{"compound": "TiV2MoO6", "space_group": "R3", "method": "AM05", "largest local spin magnetic moment μ_spin [μB]": 1.659}
{"compound": "CrSbF6", "space_group": "R-3", "system": "on the lattice of MoSbF6", "method": "PBEsol", "remark": "doubtful: two programs disagree under PBEsol", "largest local spin magnetic moment μ_spin [μB]": 2.527}